r2SCAN meta-GGA run on SrPdO(AsO4) in C2/c finished: formation enthalpy = -1.66 eV per atom